Simulation summary

Calculations on an O atom (bonded to 2 In and 1 Ga; to 1 In, 1 Ga and 1 Zn without the defect; 3.49 Å from the defect) at interstitial H (charge +1; as a hydroxyl; nearest metals Ga at 2.5 Å, Ga at 2.7 Å, In at 2.8 Å, Ga at 3.3 Å and Ga at 3.9 Å) in amorphous InGaZnO4 of low density (4.75 g/cm³) with LAK on r2SCAN geometries (remark: such values missed their lab check; a learned potential made the glass; includes a lasting rearrangement of the glass) yield a ¹⁷O quadrupolar coupling constant C_Q of -4.56 MHz.